Simulation summary

monoclinic BiAl3O6 (Cm) by DFT (PBEsol) -> mean bond length between the Bi site and its 5 nearest neighbours 2.328 Å
monoclinic Ta2NbBiO10 (Pm) by DFT (PBE) -> mean bond length between the Bi site and its 5 nearest neighbours 2.082 Å